Calculations on Ca₃PdGa₃Ge₂ [P6̄2m] (+1% biaxial strain in the (0001) plane) with LAK yield a near-Fermi-level density of states (DOS, window half-width ≈ 0.2 eV) of 0.291 states/eV per atom.